Compound	Case	Method	Remark	¹⁷O C_Q [MHz]	EFG tensor asymmetry
InGaZnO4 (amorphous)	O atom (bonded to 1 In, 1 Ga and 2 Zn; to 1 In, 1 Ga and 1 Zn without the defect; 3.70 Å from the defect) at an O vacancy holding one H (charge +1; as H on metal; the missing O was bonded to 1 In, 1 Ga and 1 Zn; nearest metals In at 1.9 Å, Ga at 2.3 Å, Zn at 2.4 Å, In at 2.8 Å and In at 3.4 Å)	r2SCAN	such values missed their lab check; a learned potential made the glass	3.63	0.74